DFT results

The (010) surface of In1 N3 Sc2 (C2/c) (4.8 Å film) was studied in HISS, where its valence band maximum below the vacuum level equals 4.7 eV.
Within DFT (PBEsol), a (101) film of CdO (about 10 Å thick, with Zn for the outermost Cd) is found to have a valence band maximum below the vacuum level of 5.8 eV.
Within rev-vdW-DF2, Bi4 Sb2 Se9 (P-1) is found to have a formation energy per atom of -0.3 eV atom⁻¹.
Within DFT (r2SCAN), Pd1 Rb2 S1 Se1 (Imm2) is found to have a unit cell dimension a of 3.725 angstrom, a lattice parameter b of 10.01 angstrom, a c lattice constant of 7.521 angstrom, a D_calc of 4.599 g/cm^3, a mean nearest-neighbour distance of 2.817 angstrom and a shortest nearest-neighbor distance of 2.404 angstrom.
Within PET-OMat-S (machine-learned potential), Au2AgAl (P4/mmm) is found to have a cell volume per atom of 17 Å³ per atom.
Hf-site In in Ge1 Hf2 (I4/mcm) (1 in 16) was studied in optB88-vdW, where its density of states N(E) averaged over approximately EF ± 0.4 eV equals 0.515 states/eV per atom.
Within DFT (PBEsol), Bi1 Pt1 Se1 (P213) is found to have a cell volume per atom of 22 Å³ per atom.
Within r2SCAN+rVV10, a neutral Ge monovacancy (site 3 of 3) in Ge6 Hf1 Mn6 (P6/mmm) (39-atom cell) is found to have a density of states N(E) averaged over approximately EF ± 0.4 eV of 0.407 states/eV per atom, a spin polarization near EF of -14.98 %, a total spin moment per cell of 40.55 Bohr magnetons and a highest spin magnetic moment among all atomic sites of 2.580 Bohr magnetons.
Within DFT (r2SCAN), a neutral Co monovacancy in Co1 Fe1 (P-6m2) (36-atom cell, Co-rich) is found to have a ΔEf of 1.5 eV.
A neutral Co monovacancy in B2 ZrCo (32-atom cell) was studied in DFT (PBEsol) (remark: not the ground state), where its density of states N(E) averaged over approximately EF ± 0.4 eV equals 1.069 states/eV per atom, its spin polarization near EF equals 1.36 %, its total spin moment per cell equals 6.185 Bohr magnetons and its highest spin magnetic moment among all atomic sites equals 0.797 Bohr magnetons.
Ga-site Zn (site 1 of 2) in Al3 As8 Ga2 In3 (Cm) (1 in 6) was studied in r2SCAN+rVV10 (remark: doubtful: it includes the strain energy of another functional's geometry), where its substitution energy equals 0.8 eV.
Cs1 N4 Rb1 V2 (F-43m) was studied in vdW-DF-cx, where its Debye temperature derived from elastic moduli equals 393.3 K.